Simulation summary

We ran GGA-PBEsol on HfNbN$_2$ (P2/m) and found that its calculated electronic band gap is 0.00 eV.